First-principles data

At the r2SCAN+rVV10 level, the band of the antisymmetric C-H stretch of CH3 bonded to N (the higher in wavenumber of 2 such; 6 modes per cell) at the reacting site after the step O-H* + SiMe2(NMe2)2 → O-SiMe(NMe2)2* + CH4 on α-cristobalite SiO2(101) with 4.9 single silanols per nm² (1.6 nm² cell) (remark: such values missed their lab check in r2SCAN+rVV10; the product may have lower forms) shows an ω_harm (lowest mode of the band) of 3037 cm^-1, a harmonic frequency ω of the band's highest-frequency mode of 3120 cm^-1, a harmonic vibrational frequency for an electric field normal to the surface of 3059 cm^-1 and a ν̃_harm for in-plane polarised light of 3065 cm^-1.

According to r2SCAN ΔSCF, an In atom (neighbours O at 2.04, 2.07, 2.11, 2.17 and 2.56 Å; nearest metal Ga at 3.22 Å; 2.47 Å from the defect) at an O vacancy (charge +2; the missing O was bonded to 3 In; nearest metals In at 2.1 Å, In at 2.4 Å, In at 2.5 Å, Ga at 3.1 Å and Zn at 3.5 Å) in amorphous In-Ga-Zn-O (In:Ga:Zn = 5:1:3) (remark: not checked against measurements; a learned potential made the glass; without the cell's charged background, about 0.2 eV higher per unit of positive charge) has an E_B(In 3d) − ⟨E_B(In 3d, defect-free film)⟩ of 0.32 eV.

According to HSE06 on r2SCAN geometries, an In atom (bonded to 5 O; to 6 O without the defect; 2.64 Å from the defect) at interstitial H (charge -1; as a hydroxyl; nearest metals In at 2.6 Å, In at 2.6 Å, In at 2.7 Å, Ga at 2.8 Å and Ga at 2.9 Å) in In-Ga-O in the amorphous phase (In:Ga at. ratio 3:1) (remark: such values missed their lab check, which had only other elements; a learned potential made the glass; it may ionize in a larger cell; metals trap two of the electrons, and in HSE06 such forms are almost never as stable as charge +1) has a ¹¹⁵In quadrupole coupling C_Q (eQV_zz/h) of 128 MHz.

According to HSE06 on r2SCAN geometries, an In atom (bonded to 5 O at 2.01 to 2.23 Å) in amorphous In-Ga-Zn-O (In:Ga:Zn = 1:2:1) (melt-quench model no. 4, without defects) (remark: such values missed their lab check, which had only other elements; a learned potential made the glass) has a ¹¹⁵In quadrupole coupling C_Q (eQV_zz/h) of -281 MHz.

According to r2SCAN+rVV10, a short-circuited Pd(111)/wurtzite AlN(0001)/Pd(111) capacitor (8 cation layers, fcc palladium pseudomorphic to the film, single ferroelectric domain, abrupt junctions) (remark: not checked against measurements) has an out-of-plane E-field in the film (negative if depolarizing) of -2.1 MV/cm.

At the RPBE//rev-vdW-DF2 level, CH3CCH2 adsorbed on the Al-terminated RuAl(100) surface (remark: the same calculation in rev-vdW-DF2 missed its lab check) shows a formation energy referenced to gas-phase CH4 and H2 of 3.32 eV.

At the GGA-PBEsol level, rutile TiO2 with 1 Al for Ti and 1 F for O in 8 formula units (lowest arrangement found, (101) film clamped to the lattice of IrO2, space group P1, the ideal rutile cell's axes) (remark: not checked against measurements; for one orientation of the dopants; undoped rutile TiO2 comes out much too soft; includes local shifts around the defects) shows a site-averaged Ti polar displacement δ_a of 0.013 Å, a b component of the average Ti polar displacement of 0.014 Å, a mean Ti polar displacement along the c axis of 0.055 Å and an ionic polarization P_ion (nominal charges) of 9.9 μC/cm2.

At the r²SCAN level, the wurtzite polymorph of AlN with 4.17 vacancies per 100 cation sites charge-balanced by 4.17 vacancies per 100 N sites (unstressed, Al46N46 simulation cell, collective (uniform) polarization switching through a layered hexagonal intermediate structure) (remark: not checked against measurements) shows a barrier height for polarization switching of 150.0 meV per formula unit and an energy difference between the reversed and initial states at fixed dopant positions of -0.1 meV per formula unit.